Simulation summary

When gaseous Fe(Me-amd)2 (Me-amd: N,N'-dimethylacetamidinato) is calculated with PBE0-D3(BJ) (remark: a ground state's spin is unsure), the shortest Fe-N distance (centre to ligand) is 2.034 Å, the longest Fe-N distance (centre to ligand) is 2.037 Å, the intrinsic atomic orbital charge on the central Fe is 1.21 e and the Bader charge on the central Fe is 1.31 e.